{"formula": "scandium aluminum carbide (ScAl3C3)", "sg": "P63/mmc", "case": "biaxial ε∥ = +2.25%, (0001) plane", "xc": "r²SCAN", "frequency of the lowest Γ-point optical mode (negative values denote imaginary frequencies) [cm⁻¹]": -60.91}